{"compound": "ZnTe", "space_group": "F-43m", "system": "interstitial Cr", "method": "r2SCAN+rVV10", "remark": "the guest may have taken a host atom's site", "Cr–Zn nearest-neighbour bond length for charge -1 [Å]": 2.57}